## W vacancy near the interface of h-BN on monolayer WSe2, depth 3.2 Å in the WSe2 monolayer from interface 2, 6 Se neighbours
TASK results
remark: one site in one model; one charge is only metastable; includes a wider rearrangement of the stack; the carrier is trapped on other atoms nearby; not converged with the cell's size; the same calculation in HSE06 missed its lab check
Et − EV (-2/-3, ML WSe2): 1.97 eV

## W vacancy near the interface of amorphous Al2O3 on monolayer WSe2, depth 3.2 Å in the WSe2 monolayer from interface 2, 6 Se neighbours
HSE06+D3(BJ) results
remark: one site in one model; a metastable level; the carrier is trapped on other atoms nearby; this method missed its lab check
Et − EV (-1/-2, ML WSe2): 1.03 eV
(-1/-2) CTL below the CBM of monolayer WSe2: 0.72 eV
(-1/-2) charge transition level above the a-Al2O3 VBM: 3.22 eV
CTL (-1/-2) depth below the a-Al2O3 CBM: 2.22 eV

## W vacancy near the interface of amorphous HfO2 on monolayer WSe2, depth 3.2 Å in the WSe2 monolayer from interface 2, 6 Se neighbours
HISS results
remark: one site in one model; the carrier is trapped on other atoms nearby; the same calculation in HSE06 missed its lab check
Et − EV (0/-1, ML WSe2): 0.21 eV